Simulation summary

formula  symmetry  system  functional  remark  result
HfO2  Pca21  C on O's site, charge +3, spin 1/2, on the O site with 4 Hf at a mean 2.18 Å, about C1 symmetry, nucleus: O with 1 C at 1.39 Å and 3 Hf at 2.18 to 2.32 Å, 1.39 Å from the atom with the most spin  HSE06  the electron may be partly the host's own  principal component of A(¹⁷O) with the smallest absolute value 1.68 MHz; ¹⁷O A-tensor eigenvalue of intermediate magnitude 3.89 MHz; ¹⁷O HFC principal value Aii (greatest in magnitude) -41.0 MHz; core-polarization contribution to the ¹⁷O isotropic hyperfine coupling constant 10.3 MHz
electron-impact ion-pair formation from gas-phase CH3CHFCH3 giving rearranged CH3CHFCH2⁺ and H⁻  -  parent molecule: 2-fluoropropane  r²SCAN-D4//ωB97X-D3(BJ)  not checked against measurements  0 K thermochemical limit for the reaction 10.32 eV
exchange reaction Ga(CH3)3(g) + TiCl4(g) → Ga(CH3)2Cl(g) + Ti(CH3)Cl3(g)  -  -  transition-state theory with Eckart tunneling on r²SCAN-D4//ωB97X-D3(BJ)  not checked against measurements; a lower saddle may exist  log₁₀ of the second-order rate constant (cm³ molecule⁻¹ s⁻¹) in the infinite-pressure limit at 100 °C -17.4; log₁₀ of the second-order rate constant (cm³ molecule⁻¹ s⁻¹) in the infinite-pressure limit at 200 °C -16.9; log₁₀ of the second-order rate constant (cm³ molecule⁻¹ s⁻¹) in the infinite-pressure limit at 300 °C -16.6; log₁₀ of the second-order rate constant (cm³ molecule⁻¹ s⁻¹) in the infinite-pressure limit at 400 °C -16.3
In on Sn's site in free-standing monolayer SnSe (puckered)  -  -  rev-vdW-DF2  a lower bound, as the guest's own compounds aren't counted; not checked against measurements  ΔHf(q = 0), Sn-rich, In referenced to its elemental solid 0.39 eV; ΔHf(q = 0), Se-rich, In referenced to its elemental solid -0.29 eV
Cu(111) slab, initially bare, with N surface coverage of 4.6 atoms per square nanometre  -  removal of one surface atom as Cu(g), periodic surface cell, 0.66 nm² in area  RPBE//r²SCAN+rVV10  not checked against measurements; a rebuilt layer, which a real surface needn't reach; an upper bound  energy required for removal at the least strongly held site found, any ligands being taken from the surface 3.45 eV
AlRh  Pm-3m  freestanding 1.05-nm-thick (110)-oriented thin film, 5-layer slab at 300 K, current in the [1-10] direction  PBEsol + non-self-consistent spin-orbit coupling on rescaled r²SCAN geometries  not checked against measurements  Sharvin conductance per unit width 4.83 G₀/nm; area-normalized ballistic conductance 0.356 ×10¹⁵ S/m²; bulk-normalized ballistic conductance per area 0.845; (σ/τ)/(σ/τ)_bulk at equal constant τ 0.713
amorphous form of In2O3  -  In atom (with a share of the trapped electrons; neighbours O at 2.10, 2.11, 2.21 and 2.32 Å; nearest metal In at 2.96 Å; 1.51 Å from the defect) at an O vacancy (charge 0; the missing O was bonded to 3 In; nearest metals In at 1.5 Å, In at 2.0 Å, In at 2.3 Å, In at 3.4 Å and In at 3.6 Å)  r2SCAN  a learned potential made the glass; it may ionize in a larger cell  sphere-projected s population difference for the same atom (defective minus defect-free) 0.12
aqueous Si(GeH3)(OH)2-GeH3 + OH⁻ reaction (Si–Ge cleavage, SiGe cluster model)  -  plus 3 explicit H2O, etchant conc. 1 M, proceeding associatively  ωB97M-V/SMD//B3LYP-D4  this method missed its lab check; in ωB97M-V/SMD it lies below a neighboring minimum, so is no barrier from that side  Gibbs energy of the Si–Ge cleavage transition state (TS2) at 25 °C measured from the reactants at infinite separation -7.5 kJ/mol
isolated neutral Sr–I diatomic system  -  lowest state found, referenced to the free atoms  scalar-relativistic MP2  not checked against measurements  two-body interaction energy at 2.6 Å separation -2.595 eV
[CoF4(OH)(H2O)]²⁻ dianion in the aqueous phase  -  octahedral, S = 0  B3LYP-D4/C-PCM with no outer waters  -  maximum harmonic frequency ω_max 3787 cm^-1
gas-phase reaction AuCl(NMe3) → AuCl + NMe3  -  -  CCSD(T)//PBE0-D3(BJ)  -  ΔH_diss(298 K) of the bond 214.1 kJ/mol
third transition state in the aqueous cleavage of the Si-O bond of Si(NH2)2(OH)-OSiH3 (a cluster model of silicon oxynitride) by HF  -  3 further explicit waters, etchant at 1 mol/L, associative path; at this point: 3 H transfers  B3LYP-D4/C-PCM  -  Si–O_LG distance (LG: leaving group) 1.730 Å; absolute value of the imaginary frequency 652 cm^-1
surface reaction NH(ads) → H(ads) + N(ads) on Al-terminated θ-CuAl2(001)  -  -  RPBE//rev-vdW-DF2  -  intrinsic activation energy of the surface step, from the adsorbed reactant 1.79 eV
the gas-phase dissociative electron attachment e⁻ + Co(OH) → Co + OH⁻  -  -  r²SCAN-D4//ωB97X-D3(BJ)  not checked against measurements  0 K thermochemical limit for the reaction 1.97 eV
amorphous Al2O3 network  -  one N2 molecule, most stable site in a single supercell, center 2.38 Å from the nearest unperturbed host atom, shortest guest–host distance d(N–Al) = 2.24 Å  r²SCAN+rVV10  not checked against measurements; a learned potential made the glass; for the intact gas, which may also react with the glass  gas insertion energy E_ins (w.r.t. the free gas, negative for binding) 0.55 eV; ΔZPE of dissolution 0.08 eV
wurtzite Al0.67Sc0.33N doped with 16.7% B on the cation sites  -  (0001) film, +1% biaxial strain, Al24Sc16B8N48 SQS cell, homogeneous polarization switching via the h-BN-like structure  HSE06 on r²SCAN+rVV10 geometries  not checked against measurements  ΔEsw (switching barrier) 227.2 meV per formula unit
an O vacancy near the interface of amorphous HfO2 on amorphous InGaZnO4  -  1.5 Å into the amorphous HfO2 from interface 2, total charge 0, reaction: the O vacancy + H2 → 2 H on its cations  RPBE  one path at one site in one model; the reactants have a lower arrangement; not checked against measurements  ETS − EIS 0.47 eV; energy change of the reaction (products minus reactants) -0.40 eV
antiparallel bilayer of H-MoTe2 in AbA AcA stacking  -  stacking listed bottom to top, anions in uppercase  r²SCAN+rVV10  not checked against measurements  relative stacking energy (AbA BaB set to zero) 91.81 meV per unit cell; vertical distance between the nearest atomic planes of adjacent layers 4.234 Å
clean strained-Ge (001) surface (2×1, −3.0% in-plane strain)  -  reaction Ge2H6(g) → GeH3* + GeH3* (dissociative adsorption; the two halves go to facing atoms of two dimer rows) at whichever two nearby dimer atoms give the lowest path (bare Ge and bare Ge), slab model with a 2.41 nm² lateral cell  r²SCAN+rVV10  not checked against measurements  adsorption energy before reaction (negative if bound) -0.61 eV; overall reaction energy, from the separated reactants to the product -1.48 eV
BaGe  Cmcm  at the r2SCAN equilibrium geometry, lattice constants ordered c < a < b  r2SCAN  -  a-axis ρ₀λ figure of merit in the constant-mean-free-path approximation 74.5 ×10⁻¹⁶ Ω m²; ρλ along the b axis at constant λ 230 ×10⁻¹⁶ Ω m²; ρλ along the c axis at constant λ 43.2 ×10⁻¹⁶ Ω m²; constant-mean-free-path ρλ (harmonic mean over the three principal axes) 73.3 ×10⁻¹⁶ Ω m²
amorphous Si3N4 with 4.3 NH2 and 4.3 NH per nm²  -  reaction N-H* + Ru(EtCp)2 → N-Ru(EtCp)* + EtCpH (Ru(EtCp)2 = bis(ethylcyclopentadienyl)ruthenium) at a full inhibitor layer of acetic acid (bound by AcOH + NH2* → C2H3O2* + NH3; 4.3 per nm²), less one molecule per cell,, 1.16 nm² cell, gas at 10 Pa  transition-state theory on ωB97M-V//r²SCAN+rVV10  not checked against measurements; its edge-sharing tetrahedra may be unusually reactive; one patch of a glass that a learned potential made; the separated products may be too high; the slab has a lower form; with estimated vibrations  EA (Arrhenius) for volatile product desorption at 250 °C 1.30 eV; 250 °C desorption rate constant of the gaseous product, as log10(k/s⁻¹) 5.8
a-InGaZnO4 model prepared by cooling at 3 K/ps  -  Ga atom (bonded to 4 O at 1.84 to 1.88 Å), defect-free quenched configuration #2  HSE06 on r²SCAN geometries  such values missed their lab check; a learned potential made the glass  ⁷¹Ga NMR quadrupolar coupling parameter C_Q -13.9 MHz
surface reaction CH3CH2OH_ads → CH2CH2OH_ads + H_ads on Mo(110) with 10.7 × 10¹⁴ cm⁻² of preadsorbed F  -  slab area 1.12 × 10⁻¹⁴ cm² per cell  harmonic transition-state theory on RPBE//rev-vdW-DF2  the layer has a lower arrangement that the search missed; the layer rearranges into a higher form than its reference, and a lower one may exist; any barrier to entering the layer is left out  log10 of the unblocked reaction probability per gas-surface encounter at 300 °C (no blocking by the layer) -12.3
reaction 21 AlH3(N(CH3)3)(g) + 2 RhF6(g) → Rh2Al9(s) + 12 AlF(g) + 21 N(CH3)3(g) + 63/2 H2(g)  -  -  r²SCAN+rVV10//rev-vdW-DF2  this method missed its lab check, putting depositions too far uphill  reaction energy (electronic) -14.05 eV; ΔG_rxn (200 °C, each gas at 1 bar) -41.25 eV; ΔG_rxn (300 °C, each gas at 1 bar) -46.52 eV; ΔG_rxn (400 °C, each gas at 1 bar) -51.82 eV
MoSi2  I4/mmm  randomly placed Si atoms on Mo sites, 5.8 per 100 lattice sites, or 17% of the Mo sites  PBEsol  -  DOS at EF 0.25 states/(eV atom)
AlF3 + SiH3 → AlF2 + SiH3F TS (abstraction, gas phase)  -  S = 1/2 pathway  ωB97X-D3(BJ)  -  Al···F separation in the bond undergoing cleavage 1.82 Å; MBO(Al–F) for the breaking bond 0.60; forming Si–F bond length 1.87 Å; Mayer's bond order for the nascent silicon-fluorine bond 0.52
H_int in a W/o-Hf0.5Zr0.5O2/W capacitor with (001)-oriented electrodes  -  1.4 angstrom from the electrode's outer atomic plane at interface no. 1, 7.5×10¹³ per square centimetre  HSE06  one site in one model; not checked against measurements  formation energy at the Fermi energy of the electrode, using the H2 molecule as the chemical potential reference -0.76 eV
pristine TiN(100)  -  reaction RuO4 → RuO3* + O* at a full inhibitor layer of butanethiol (bound by BuSH → C4H9S* + ½ H2; 5.6 per nm²), supercell area 1.78 nm², p_gas = 10 Pa  transition-state theory on r²SCAN+rVV10  not checked against measurements; a surface atom is drawn up, over an unknown barrier; from a constrained structure, not a true saddle; other bonds change too; the inhibitors move aside, over an unknown barrier; the reference layer relaxed to a lower form; the top may be a constrained point on the way into the layer; with estimated vibrations  log10 of the frequency factor for reaction of the adsorbed molecule in s⁻¹ at 250 °C 12.1; log10[k(250 °C)/s⁻¹] for the adsorbed precursor state reacting -1.1
gas-phase dissociative ionization e⁻ + InMe(OH2) → InMe⁺ + H2O + 2 e⁻  -  -  r²SCAN-D4//ωB97X-D3(BJ)  not checked against measurements  0 K thermochemical limit for the reaction 7.52 eV
amorphous SiOCN containing 11 atomic percent hydrogen (modeled as Si40O40N18C10H14)  -  reaction Si-C + NH3 → Si-NH2 + H-C of one molecule with one Si-C bond, for one 1.86 Å bond taken as typical, with C (coordinated to 2 H and 2 Si, at 109°, 110° and 112° to the bond) displaced from the attacked Si (coordinated to 2 O, 1 N and 1 C)  r²SCAN+rVV10  not checked against measurements; the glass is a bond-switching model  encounter complex energy relative to the infinitely separated molecule and glass -0.60 eV
isolated neutral Ag–Bi diatomic system  -  lowest state found, referenced to the free atoms  scalar-relativistic Hartree-Fock  not checked against measurements; lacks spin-orbit coupling, which matters here  two-body interaction energy at 2 Å separation 4.891 eV; two-body interaction energy at 2.2 Å separation 1.801 eV; two-body interaction energy at 2.4 Å separation 0.426 eV
2-atom Pd cluster on the Ta(110) surface  -  putative global minimum, unreacted with the surface  RPBE  the same calculation in r2SCAN+rVV10 missed its lab check; this method wrongly makes the bulk metal magnetic  excess energy per atom relative to the bulk metal -1.25 eV